Computed values

With DFT (LDA), we obtain for the (11-20) surface of rhombohedral Ag2TaNbO6 in #148 (10.9 Å thick film) (remark: doubtful: it includes the strain energy of another functional's geometry) a surface energy of 1.22 J m⁻².
With PET-OMat-S (machine-learned potential), we obtain for the (11-20) surface of hexagonal Hf3Zr in #187 (9.6 Å thick film) a surface energy of 1.80 J m⁻².